Computed values

Calculations on a Zn atom (bonded to 4 O; 2.49 Å from the defect) at interstitial H (charge -1; as a hydroxyl; nearest metals Zn at 2.4 Å, Ga at 2.5 Å, Zn at 2.5 Å, Zn at 2.5 Å and Ga at 3.0 Å) in amorphous Ga-Zn-O with Ga:Zn = 1:2 with HSE06 on r2SCAN geometries (remark: such values missed their lab check; a learned potential made the glass; metals trap two of the electrons, and in HSE06 such forms are almost never as stable as charge +1) yield a ⁶⁷Zn C_Q of 21.8 MHz. Calculations on an Al atom (bonded to 3 C, and to O of the surface) of intact adsorbed AlMe3 on a-InGaZnO4 (6.9 OH/nm²) (at a coverage of 0.86/nm²) with HSE06 ΔSCF on r2SCAN+rVV10 geometries (remark: not checked against measurements; one small patch, and a learned potential made the glass; the surface is metastable, as it has a lower form; at best metastable, as a reacted form is lower) yield an Al 2p3/2 chemical shift referenced to Al bonded to 3 C in trimethylaluminum (TMA) vapor of -2.34 eV. Calculations on the reaction Ru(CH3C(O)CHC(CH2)O)(acac)* → Ru(acac)* + CH3C(O)CHC(CH2)O* on Ru(0001) (acac: acetylacetonate) with harmonic transition-state theory on optB88-vdW//rev-vdW-DF2 (remark: the same calculation in rev-vdW-DF2 missed its lab check on barriers; the barrier may be too low, as DFT didn't follow the whole path; DFT didn't follow the whole path; an earlier saddle may be higher) yield a lg(k_fwd/s⁻¹) at 200 °C of -0.4, a lg(k_fwd/s⁻¹) at 300 °C of 2.0, a lg(k_fwd/s⁻¹) at 400 °C of 3.7 and a log10 of the site-normalized backward rate constant in s⁻¹ at unit coverages, 300 °C of 2.2. Calculations on chlorine atoms randomly occupying nitrogen lattice sites in tetragonal W2N (space group I4_1/amd) (9% of N sites, equivalent to 3.1 per 100 total lattice sites) with GGA-PBEsol (remark: a cell changed shape, which a film might not allow) yield a typical dNN(Cl–Cl) of 4.94 Å, a typical nearest-neighbor distance from Cl to N of 2.66 Å, a typical nearest-neighbor distance from Cl to W of 2.26 Å, a typical dNN(N–N) of 2.79 Å, a typical nearest-neighbor distance from N to W of 2.09 Å and a typical dNN(W–W) of 2.73 Å. Calculations on W vacancy diffusion in cubic W (space group Im-3m) (path: a nearest-neighbour hop) with RPBE (remark: the same calculation in PBEsol missed its lab check) yield a minimum eigenvalue of ΔPij = Pij(saddle) − ⟨Pij(ground state)⟩, averaged over orientations, P being the elastic dipole tensor (positive for expansion) of -4.4 eV, a middle eigenvalue of ΔP = P_saddle − ⟨P_ground state⟩, with ⟨ ⟩ the average over orientations (positive for lattice expansion) of 4.3 eV and a maximum eigenvalue of the elastic dipole difference P_saddle − ⟨Pgs⟩, with ⟨ ⟩ the average over orientations (positive = expansive) of 4.3 eV. With RPBE//r2SCAN+rVV10, we obtain for the reaction 1/2 F2(g) → F(surface) on germanium (100) surface, initially bare with p(2×2) buckled dimers, with 12.5 × 10¹⁴ F atoms/cm² adsorbed (simulation cell with a 1.28 nm² cross-section parallel to the surface) (remark: r2SCAN+rVV10 missed its lab check on metals; a rebuilt layer, which a real surface needn't reach) an average ΔE of reaction over the coverage range from zero to the present coverage of -3.05 eV and a ΔEr averaged over the coverage interval starting at 9.4 nm⁻² and ending at this coverage of -2.79 eV. With harmonic transition-state theory on RPBE//rev-vdW-DF2, we obtain for the reaction CH2NH2* → CH2* + NH2* on Si-terminated Mo3Si(110) a lg(k_fwd/s⁻¹) at 200 °C of 1.8, a lg(k_fwd/s⁻¹) at 300 °C of 3.9, a lg(k_fwd/s⁻¹) at 400 °C of 5.3 and a log10 of the site-normalized backward rate constant in s⁻¹ at unit coverages, 300 °C of 1.8. Calculations on an F atom (bonded to Si of the surface; one of 2 alike) of reacted F2 (split into 2 × F (on Si)) on clean (100) surface of silicon with p(2×2) ordering of buckled dimers (at a coverage of 0.85/nm²) with HSE06 ΔSCF on r2SCAN+rVV10 geometries (remark: other products may be lower) yield an EB(F 1s) (adsorbate-free surface E_vac = 0, calibrated to one experimental line) of 690.29 eV. Calculations on rutile TiO2 with 1 Al for Ti and 1 V for Ti in 8 formula units (lowest arrangement found, stress-free, space group P1, the ideal rutile cell's axes a ≤ b) with GGA-PBEsol (remark: not checked against measurements) yield a lattice constant a of 4.582 Å, a b-axis length of 4.585 Å, a c of 2.917 Å, a formula unit volume Vfu of 30.64 Å^3 and a maximum lattice angle deviation from 90° of 1.0 °. Calculations on a free-standing (101) film of 16 cation layers cut from polar orthorhombic (Pca21) HfO2 (polar axis c, bare, faces named by its polarization as cut) with r2SCAN+rVV10 (remark: this method missed its lab check; the film left that phase as it relaxed, and what it became depends on the search; the phase may yet survive in DFT; a lower form may have been missed) yield a percent change in the distance between cation planes 13 and 14 with respect to the bulk (counting from the positively polarized surface) of -17.1 %, a percent change in the distance between cation planes 14 and 15 with respect to the bulk (counting from the positively polarized surface) of 21.3 % and a percent change in the distance between cation planes 15 and 16 with respect to the bulk (counting from the positively polarized surface) of -28.0 %. With ωB97X-D3(BJ), we obtain for gaseous GaMeF (name: fluoro(methyl)gallium) a Hirshfeld charge q(Ga) of 0.43 e, a Hirshfeld partial charge on the methyl (Me) ligand of -0.09 e, a Hirshfeld charge q(F) of -0.34 e, a Hirshfeld atomic spin population of gallium of 0.70, a CH3 spin population (Hirshfeld) of 0.23 and a Hirshfeld atomic spin population of fluorine of 0.07. Calculations on Ti–N bond scission in Ti(OH)3-NH2 (oxidized Ti nitride surface cluster) by aqueous HF in the presence of H3O⁺ (with 3 extra waters treated explicitly, 1 mol L⁻¹ preassembled etchant, metal first coordinates the incoming group) with LC-ωPBE-D3(BJ)/SMD//B3LYP-D4 (remark: this method missed its lab check; includes the metal's uptake of water; the metal may hold too few waters) yield a Gibbs free energy of the reactant complex relative to the separated reactants at 25 °C of -56.6 kJ mol⁻¹, a relative Gibbs free energy of TS1 (Ti-F bond forming and 2 H transfers, 25 °C, separated reactants set to zero) of -35.6 kJ mol⁻¹, a free energy at 25 °C of the intermediate with the bond unbroken and a new non-aqua ligand on the metal centre, relative to the isolated reactants of -90.8 kJ mol⁻¹, a Gibbs energy of the Ti–N cleavage/H-transfer transition state TS2 at 25 °C relative to the reactants at infinite separation of -47.7 kJ mol⁻¹ and a relative Gibbs energy of the post-reaction complex (25 °C, separated reactants as zero) of -80.4 kJ mol⁻¹. With r²SCAN, we obtain for an O atom (bonded to 1 Ga and 3 Zn; 2.92 Å from the defect) at an O vacancy holding one H (charge +1; as H on metal; the missing O was bonded to 4 Zn; nearest metals Zn at 1.9 Å, Zn at 2.1 Å, Zn at 2.4 Å, Zn at 2.8 Å and Zn at 2.9 Å) in amorphous In-Ga-Zn-O (In:Ga:Zn = 1:1:4) (remark: not checked against measurements; a learned potential made the glass; without the cell's charged background, about 0.2 eV higher per unit of positive charge; with the core hole its sign may differ) a ΔEB(O 1s, initial state) with respect to the pristine-film O average of -0.11 eV and an initial-state O 1s core-level binding energy shift relative to the same atom in the defect-free structure of -0.03 eV. Calculations on the Ge–vacancy pair (Ge_C–Vac_C) in diamond (C) (charge -2, atom: Ge with 6 C at 2.00 Å, part of the defect) with r2SCAN ΔSCF (remark: such values missed their lab check) yield a ΔEB(Ge 2p) relative to Ge_C (q = 0) of -2.62 eV, an initial-state component of the Ge 2p XPS chemical shift, referenced to germanium substituting for carbon in the 0 charge state of -2.79 eV and a core-hole screening contribution to the Ge 2p binding-energy shift with respect to substitutional Ge_C with charge 0 of 0.17 eV. Calculations on gaseous GeCl (name: chlorogermylidyne radical) with r2SCAN-D4//ωB97X-D3(BJ) (remark: not checked against measurements) yield an IP_vert of 7.58 eV, an adiabatic ionization energy of 7.48 eV, a vertical electron affinity of 1.25 eV, an EA_adiab of 1.40 eV and an E(neutral) − E(anion) at the anion's equilibrium geometry of 1.54 eV. With r²SCAN, we obtain for RhAl(110) / SiO2(0001) α-quartz (O-terminated) coincidence interface containing interstitial B (site of lowest segregation energy, one solute atom per 1.25 nm², near-coincidence match of 10:6 surface cells, in-plane rotation 0°, misfit accommodated by straining SiO2 0.9% and -1.1%) (remark: an idealized interface, with no sites tried inside the SiO2; the partner has distorted; a lower structure may exist) a distance from the B solute to the nearest O atom of 1.30 Å, a net atomic charge of the B solute (Bader) of 1.17 e, a Hirshfeld magnetic moment on the B solute atom of 0.00 Bohr magnetons and a Voronoi cell volume of the B solute of 12.2 Å^3. Calculations on an O atom (bonded to 2 In and 2 Zn; 3.73 Å from the defect) at an O vacancy holding one H (charge -1; as H on metal; the missing O was bonded to 4 In; nearest metals In at 1.9 Å, In at 2.2 Å, In at 2.3 Å, In at 2.7 Å and Zn at 2.9 Å) in amorphous In-Zn-O with In:Zn = 1:2 with HSE06 on r2SCAN geometries (remark: such values missed their lab check; a learned potential made the glass; it may ionize in a larger cell; metals trap two of the electrons, and in HSE06 such forms are almost never as stable as charge +1) yield a nuclear quadrupole coupling constant C_Q of ¹⁷O of 2.13 MHz. Calculations on the Ge–H bond-breaking reaction of Ge(GeH3)2(SiH3)–H, a cluster model for SiGe, with OH⁻(aq) (3 additional explicit waters, etchant concentration 1 mol/L, direct mechanism with no adduct formation, alternative to the lowest-energy path located) with PBE0-D3(BJ)/SMD//B3LYP-D4 (remark: this method missed its lab check; ωB97M-V's barriers for Ge and SiGe are far above those from measured etch rates) yield a Gibbs free energy barrier at 25 °C (largest rise from the reactants or any preceding minimum) of 129.9 kJ mol⁻¹. Calculations on the gas-phase reaction CH2CHCHCO → CH2CHCH + CO with a collision-limit estimate on CCSD(T)//PBE0-D3(BJ) with Lindemann falloff (remark: not checked against measurements; a large T1 diagnostic; a species has a lower, rearranged form; the products need a change of spin) yield a log k upper limit (base 10, k in s⁻¹) at 300 °C and 100 Pa N2 of -6.7. Calculations on a short-circuited TiN(111)/Al0.67Sc0.33N(0001)/TiN(111) capacitor with a wurtzite film and Ti-terminated electrodes (8 cation planes thick, ordered alloy with zigzag chains of the rarer cation, rock-salt TiN strained to fit the film, abrupt single-domain model, with 1 N added for each outermost cation at its top interface, polarized away from the top interface) with r2SCAN+rVV10 (remark: not checked against measurements; the electrode is strained by up to 5.6%; an electrode reconstructed) yield a polarisation along the film normal at mid-thickness as a proportion of its bulk value of 98 %. With transition-state theory on optB88-vdW//r2SCAN+rVV10, we obtain for MoOCl4 adsorbed on bare Co(0001) (0.84 nm² cell) (remark: not checked against measurements; the adsorbed molecule has a nearly broken bond) an Arrhenius activation energy Ea,des for desorption of the intact molecule, T = 250 °C of 3.35 eV, a 150 °C rate constant for desorption as the intact molecule, as log10(k/s⁻¹) of -22.8, a 250 °C rate constant for desorption as the intact molecule, as log10(k/s⁻¹) of -15.1, a 350 °C rate constant for desorption as the intact molecule, as log10(k/s⁻¹) of -10.0 and a 450 °C rate constant for desorption as the intact molecule, as log10(k/s⁻¹) of -6.3. Calculations on a slab model of the tetragonal ZrO2 (100) surface (P42/nmc, free-standing, 4 cation layers) (indices based on a 3.6 × 3.6 × 5.2 Å unit cell, bare surfaces) with PBEsol on r2SCAN+rVV10 geometries (remark: not checked against measurements; the film left that phase as it relaxed, and what it became depends on the search) yield a slab energy in excess of the bulk crystal divided by the total area of both surfaces of 1.092 J m-2, a ΔE_tot w.r.t. the bulk P21/c phase of 716.3 meV per cation and a size of the vacuum-level shift from one face to the other of 0.00 eV. With r2SCAN with semicore states, we obtain for a Zn atom (bonded to 4 O at 1.86 to 2.04 Å) in amorphous In-Ga-Zn oxide (In:Ga:Zn = 1:2:1) (defect-free, quenched sample 4) (remark: such values missed their lab check; a learned potential made the glass; the sign means little, as η is near 1) a ⁶⁷Zn C_Q of 26.8 MHz. Calculations on MoCl5 adsorbed on a full inhibitor layer of butanethiol (bound by BuSH + OH* → C4H9S* + H2O; 2.7 per nm²), less one molecule per cell, on a-TiO2 (4.1 OH/nm²) (lateral cell area 1.46 nm², under 10 Pa of gas) with transition-state theory on rev-vdW-DF2//r2SCAN+rVV10 (remark: not checked against measurements; one patch of a glass that a learned potential made; with estimated vibrations) yield a log10(θ) at adsorption-desorption equilibrium for the intact molecule, 400 °C, reactions ignored of -2.9. With PBEsol ΔSCF on r2SCAN+rVV10 geometries, we obtain for an N atom (bonded to 2 C and Hf, and to Mo of the surface; one of 3 alike) of intact adsorbed Hf(NMe2)4 on bare Mo(110) (coverage 0.89 per nm²) (remark: its lab check passed, but had no case like this) an EB(N 1s) (EF = 0, calibrated to one experimental line) of 398.86 eV. With r2SCAN molecular dynamics, we obtain for one impact of a neutral 50 eV Ar atom on non-crystalline SiO2 having 1.4 free OH groups per nm² of surface (incident at 30° from the normal, on a line that passes 1.84 Å from O 1.0 Å below the top and 1.53 Å from O 2.8 Å below the top, slab at 0 K, depths below the host's highest atom, negative above it) (remark: one trajectory, not a mean; a learned potential made the glass) a potential energy gained by the system at time 0.8 fs of -0.01 eV, a potential energy gained by the system at time 5 fs of 0.08 eV, a potential energy gained by the system at time 9.2 fs of 0.61 eV, a potential energy gained by the system at time 13.4 fs of 1.96 eV, a potential energy gained by the system at time 17.7 fs of 2.65 eV and a potential energy gained by the system at time 22.1 fs of 2.11 eV. Calculations on an isolated pair of neutral Sr and Re atoms (lowest electronic state found, head-on collision, by centre-of-mass energy) with scalar-relativistic MP2 (remark: not checked against measurements; lacks spin-orbit coupling, which matters here) yield a closest-approach distance at 1 eV of 2.503 Å, a closest-approach distance at 3 eV of 1.938 Å, a closest-approach distance at 30 eV of 1.441 Å and a closest-approach distance at 100 eV of 1.177 Å. Calculations on a substrate-free Hf0.5Zr0.5O2 film with a thickness of 4 cation layers, cut parallel to the (001) plane of the polar Pca21 crystal ([001] polar axis, Hf and Zr on alternating atomic planes, pristine surfaces identified by the unrelaxed slab's polarization) with one-shot HSE06 on r2SCAN+rVV10 orbitals and geometries (remark: not checked against measurements; the film left that phase as it relaxed, and what it became depends on the search) yield a slab energy in excess of the bulk crystal divided by the total area of both surfaces of 1.359 J m-2 and a ΔE_tot w.r.t. the bulk P21/c phase of 627.5 meV per cation. Calculations on an O atom (bonded to 2 In and 1 Ga; 3.00 Å from the defect) at an O vacancy (charge +2; the missing O was bonded to 3 In; nearest metals In at 2.3 Å, In at 2.5 Å, In at 3.0 Å, In at 3.2 Å and In at 3.5 Å) in amorphous In-Ga-Zn-O (In:Ga:Zn = 10:1:1) with r²SCAN (remark: not checked against measurements; a learned potential made the glass; without the cell's charged background, about 0.2 eV higher per unit of positive charge; with the core hole its sign may differ) yield a ΔEB(O 1s, initial state) with respect to the pristine-film O average of 0.13 eV and an initial-state O 1s core-level binding energy shift relative to the same atom in the defect-free structure of 0.23 eV. Calculations on the gas-phase ion-pair formation e⁻ + Hdmpd → (CH3)2CCHCCH2⁺ + CH3⁻ + e⁻ (parent molecule: 2,4-dimethyl-1,3-pentadiene) with B2GP-PLYP-D3(BJ)//ωB97X-D3(BJ) (remark: not checked against measurements) yield a minimum energy thermochemically required for the reaction at 0 K of 10.20 eV. Calculations on thermal ALD of Rh on Rh(111) from Rh(EtCp)(cod), then HCHO (doses: 10 Pa for 2 s then 100 Pa for 10 s, with 5 s purges, cod: 1,5-cyclooctadiene) with a mean-field microkinetic model on RPBE//rev-vdW-DF2 (worse than guessing on published processes) (remark: this model missed its lab check; the model has no sink for the precursor's carbon, so any that stays limits growth; no growth of Rh; that may be false, as this functional puts deposition too far uphill) yield a net Rh GPC at 100 °C of 0.00 atoms/nm², a net Rh GPC at 200 °C of 0.00 atoms/nm², a net Rh GPC at 300 °C of 0.00 atoms/nm² and a net Rh GPC at 400 °C of 0.00 atoms/nm². With RPBE on rescaled r2SCAN geometries, we obtain for an extra Cl atom in amorphous Ti42Si8N50 (in one cell, at the most stable site, with nearby atoms Ti 2.44, Ti 2.55, Ti 2.62, Ti 2.75 Å away, without zero-point energy) (remark: not checked against measurements; a site's energy may be too low, if the glass itself settled; a most stable site has a host atom moved to another place, and a lower one may have been missed; a learned potential made the glass) a lowest site solution energy per atom referenced to gaseous Cl2 of -1.51 eV.